First-principles data

compound; case; functional; remark; result
clean TiN(100); "reaction Mo(C6H6)2 → C12H11Mo* + H* (by C-H scission, on the surface's metal atoms) at a full inhibitor layer of aniline (bound by aniline → C6H6N* + ½ H2; 4.5 per nm²), less one molecule per cell,, in-plane cell area 1.78 nm²"; rev-vdW-DF2//r²SCAN+rVV10; "not checked against measurements; a structure isn't fully relaxed; other bonds change too"; "apparent activation energy relative to the separated reactants 0.47 eV; transition-state destabilization by the inhibitor (positive if raised), inhibited minus uninhibited surface at their respective best sites -0.01 eV; reaction energy from the separated reactants to the adsorbed products 0.38 eV"
amorphous SiO2 with 4.1 OH per nm²; "reaction [C11H19O2]* + HfCp(NMe2)3 → NMe2* + [C11H19O2]Hf(C5H5)(NMe2)2 (HfCp(NMe2)3 = (cyclopentadienyl)tris(dimethylamido)hafnium) at a full inhibitor layer of 2,2,6,6-tetramethyl-3,5-heptanedione (enol) (bound by Hthd + OH* → C11H19O2* + H2O; 1.4 per nm²), 1.45 nm² cell"; HSE06-D3(BJ)//r²SCAN+rVV10; "not checked against measurements; from a constrained structure, not a true saddle; one patch of a glass that a learned potential made; the reference layer relaxed to a lower form; the slab has a lower form"; "apparent activation energy relative to the separated reactants 3.50 eV; activation barrier from the adsorbed state 4.42 eV"
a-Si3N4 with 4.3 NH2/nm² and 4.3 NH/nm²; "reaction N-H* + HfCl4 → N-HfCl3* + HCl at a full inhibitor layer of methanesulfonic acid (bound by MeSO3H + NH2* → CH3SO3* + NH3; 3.4 per nm²), in-plane cell area 1.16 nm²"; ωB97M-V//r²SCAN+rVV10; "not checked against measurements; its edge-sharing tetrahedra may be unusually reactive; one patch of a glass that a learned potential made; the slab has a lower form"; "apparent activation energy relative to the separated reactants 0.60 eV; activation barrier from the adsorbed state 2.20 eV; transition-state destabilization by the inhibitor (positive if raised), inhibited minus uninhibited surface at their respective best sites 1.93 eV; reaction energy from the separated reactants to the adsorbed products -0.60 eV; overall reaction energy, separated reactants to separated products -0.35 eV"
bare ruthenium(0001); "reaction Ru(chd)(CO)3 → C9H7O3Ru* + H* (by C-H scission; Ru(chd)(CO)3 = tricarbonyl(1,3-cyclohexadiene)ruthenium) at a full inhibitor layer of butanal (bound by butanal → C4H7O* + ½ H2; 3.8 per nm²), in-plane cell area 1.57 nm²"; rev-vdW-DF2//r²SCAN+rVV10; "not checked against measurements; the inhibitors move aside, over an unknown barrier"; "apparent activation energy relative to the separated reactants 0.69 eV; activation barrier from the adsorbed state 1.32 eV; transition-state destabilization by the inhibitor (positive if raised), inhibited minus uninhibited surface at their respective best sites 3.09 eV"
bare molybdenum(110); "reaction MoO2Br2 → MoO2Br2* (between the inhibitors) at a full inhibitor layer of bis(dimethylamino)dimethylsilane (bound by SiMe2(NMe2)2 → SiC6H17N2* + ½ H2; 2.0 per nm²), in-plane cell area 1.54 nm²"; r²SCAN+rVV10; "not checked against measurements; the inhibitors move aside, over an unknown barrier; the top may be a constrained point on the way into the layer"; apparent activation energy relative to the separated reactants -1.43 eV
bare tungsten(110); "reaction Mo(MeCp)(CO)2(NO) → O* + C8H7MoNO2* (Mo(MeCp)(CO)2(NO) = dicarbonyl(methylcyclopentadienyl)(nitrosyl)molybdenum) at a full inhibitor layer of acetic acid (bound by AcOH → C2H3O2* + ½ H2; 7.4 per nm²), less one molecule per cell,, in-plane cell area 1.48 nm²"; r²SCAN+rVV10; not checked against measurements; "apparent activation energy relative to the separated reactants 1.11 eV; activation barrier from the adsorbed state 1.60 eV"
bare copper(111); "reaction Ru(tmm)(CO)3 → Ru(tmm)(CO)2* + CO* (Ru(tmm)(CO)3 = tricarbonyl(trimethylenemethane)ruthenium) at a full inhibitor layer of diethyl sulfide (bound by Et2S → C4H9S* + ½ H2; 2.7 per nm²), less one molecule per cell,, in-plane cell area 1.48 nm²"; r²SCAN+rVV10; "not checked against measurements; the inhibitors move aside, over an unknown barrier"; "apparent activation energy relative to the separated reactants -0.56 eV; activation barrier from the adsorbed state 0.32 eV; transition-state destabilization by the inhibitor (positive if raised), inhibited minus uninhibited surface at their respective best sites 0.20 eV; reaction energy from the separated reactants to the adsorbed products -1.10 eV"
a-SiCN:H with 39 at.% H (modeled as Si36N22C28H54); reaction Si-N + CH3OH → Si-OCH3 + H-N of one molecule with one Si-N bond, averaged over 3 representative bonds; PBE0-D3(BJ) on r²SCAN+rVV10 geometries; "barely checked against measurements; the glass is a bond-switching model; probably about 0.2 eV too low, to judge by coupled cluster on molecules; at some sites the attacked bond doesn't fully break"; "transition-state energy relative to the gas-phase molecule and pristine glass 1.90 eV; energy barrier relative to the most stable pre-reaction complex at the bond 2.44 eV"
OH-terminated amorphous HfO2 (6.7 OH nm⁻²); "reaction O-H* + Hf(NEtMe)4 → O-Hf(NEtMe)3* + HNEtMe (Hf(NEtMe)4 = tetrakis(ethylmethylamido)hafnium) at a full inhibitor layer of bis(dimethylamino)dimethylsilane (bound by SiMe2(NMe2)2 + H* → SiC4H12N* + C2H7N; 1.7 per nm²), in-plane cell area 1.19 nm²"; optB88-vdW//r²SCAN+rVV10; "not checked against measurements; a surface atom is drawn up, over an unknown barrier; an unconfirmed saddle; one patch of a glass that a learned potential made"; "apparent activation energy relative to the separated reactants 0.40 eV; activation barrier from the adsorbed state 1.73 eV; transition-state destabilization by the inhibitor (positive if raised), inhibited minus uninhibited surface at their respective best sites 2.58 eV"
OH-terminated amorphous TiO2 (4.1 OH nm⁻²); reaction Ru(PhEt)(Et-chd) → Ru(PhEt)* + Et-chd (Ru(PhEt)(Et-chd) = (1-ethyl-1,4-cyclohexadiene)(ethylbenzene)ruthenium), in-plane cell area 1.46 nm²; rev-vdW-DF2//r²SCAN+rVV10; "r2SCAN+rVV10 missed its lab check on barriers; a higher saddle may lie on the way; a lower path may exist; its electronic state is in doubt; may be too low, as electrons probably enter the slab's coarsely sampled conduction band; one patch of a glass that a learned potential made"; apparent activation energy relative to the separated reactants 0.05 eV
OH-terminated amorphous Al2O3 (7.2 OH nm⁻²); reaction OH* + benzotriazole → C6H4N3* + H2O, in-plane cell area 1.11 nm²; rev-vdW-DF2//r²SCAN+rVV10; "r2SCAN+rVV10 missed its lab check on barriers; a higher saddle may lie on the way; one patch of a glass that a learned potential made; other bonds change too; the slab has a lower form"; apparent activation energy relative to the separated reactants -0.79 eV
borosilicate glass with four B to 15 Si (modelled as Si30B8O72); reaction B-O + H2O → B-OH + H-O of one molecule with one B-O bond, at one 1.37 Å bond picked for a low transition state, with the attacked B bonded to 3 O, and the leaving O to 1 B and 1 Si at an angle of 124° to the bond; PBE0-D3(BJ) on r²SCAN+rVV10 geometries; "barely checked against measurements; the glass is a bond-switching model; probably about 0.2 eV too low, to judge by coupled cluster on molecules"; "transition-state energy relative to the gas-phase molecule and pristine glass 0.35 eV; energy barrier relative to the most stable pre-reaction complex at the bond 0.84 eV"